At the SOGGA level, TaSn2 (P6222) shows an average DOS within approximately ±0.2 eV of the Fermi level of 0.506 states/eV per atom.
According to HSE06, Cr3Si-type Nb3Si (-1.5% (001) biaxial strain) has an average DOS within approximately ±0.2 eV of the Fermi level of 0.737 states/eV per atom.
According to r²SCAN-L, Fe2Pt (P-3m1) (at 20 GPa) has an average DOS within approximately ±0.2 eV of the Fermi level of 1.057 states/eV per atom, a degree of spin polarisation around EF of -74.83 % and a maximum local spin moment of 2.843 μB.
At the AM05 level, orthorhombic PtFeMnTi (Pmmm, orthorhombic) (uniaxial strain ε = -2.4% along [001]) shows an average DOS within approximately ±0.2 eV of the Fermi level of 0.945 states/eV per atom, a ⟨vF⟩ of 2.540 10⁵ m/s, a degree of spin polarisation around EF of -28.58 % and a maximum local spin moment of 2.784 μB.
According to PBEsol, Ru2Ni (C2/m) has an average DOS within approximately ±0.2 eV of the Fermi level of 1.312 states/eV per atom.
At the optPBE-vdW level, monoclinic Mn3CoFe2 (P2/m, monoclinic) (keeping the Fe2CoPt3 lattice) shows an average DOS within approximately ±0.2 eV of the Fermi level of 1.388 states/eV per atom, a degree of spin polarisation around EF of -45.81 % and a maximum local spin moment of 3.444 μB.
At the LDA level, orthorhombic AlCu2Pt2Co (Fmm2, orthorhombic) (at a pressure of 6 GPa) shows an average DOS within approximately ±0.2 eV of the Fermi level of 0.817 states/eV per atom, a degree of spin polarisation around EF of -24.78 % and a maximum local spin moment of 0.821 μB.
According to r2SCAN, orthorhombic IrCo3Mo4 (Pmm2, orthorhombic) (at a pressure of 4 GPa) has an average DOS within approximately ±0.2 eV of the Fermi level of 0.883 states/eV per atom.
At the WC level, trigonal Pb2AuPt (P-3m1, trigonal) shows an average DOS within approximately ±0.2 eV of the Fermi level of 0.455 states/eV per atom and a ⟨vF⟩ of 8.397 10⁵ m/s.
At the rMS-RPBEl level, orthorhombic SnCr2Nb6 (Imm2, orthorhombic) (+3% (001) biaxial strain) shows an average DOS within approximately ±0.2 eV of the Fermi level of 1.065 states/eV per atom, a strain energy Es of 22.46 meV/atom and a mean in-plane stress (negative in compression) of 7.295 GPa.
According to rev-vdW-DF2, hexagonal MoTiS4 (P-6m2, hexagonal) has an average DOS within approximately ±0.2 eV of the Fermi level of 0.279 states/eV per atom.
According to vdW-DF-cx, hexagonal dicobalt germanide (P63/mmc, hexagonal) has an average DOS within approximately ±0.2 eV of the Fermi level of 1.065 states/eV per atom.
At the LDA level, cubic CoMn2Ge (F-43m, cubic) (remark: doubtful) shows an average DOS within approximately ±0.2 eV of the Fermi level of 1.088 states/eV per atom, a ⟨vF⟩ of 1.203 10⁵ m/s, a degree of spin polarisation around EF of 60.02 % and a maximum local spin moment of 2.903 μB.
According to LDA, MgNiPI (Pmm2) has an average DOS within approximately ±0.2 eV of the Fermi level of 0.773 states/eV per atom and a ⟨vF⟩ of 3.367 10⁵ m/s.
At the BEEF-vdW level, orthorhombic Co4NbB2 (Cmmm, orthorhombic) (ferromagnetically ordered) shows an average DOS within approximately ±0.2 eV of the Fermi level of 1.009 states/eV per atom, a degree of spin polarisation around EF of -15.10 % and a maximum local spin moment of 0.722 μB.
According to r2SCAN, C40 TaSi2 (P6422) (+1% uniaxial strain along [11-20]) has an average DOS within approximately ±0.2 eV of the Fermi level of 0.324 states/eV per atom, a strain energy Es of 1.573 meV/atom and a stress along the uniaxial loading direction (positive for tension) of 3.523 GPa.